DFT results

formula  symmetry  system  method  distance from the Zr atom to its nearest neighbour, O (charge +2) [Å]  displacement of the Zr atom from the lattice site (charge +2) [Å]  distance from the Zr atom to its nearest neighbour, O (charge +1) [Å]  displacement of the Zr atom from the lattice site (charge +1) [Å]
rhombohedral BaTiO3  R3m  Zr at the Ba position (ZrBa)  DD-RSH-CAM  2.02  0.87  2.02  0.86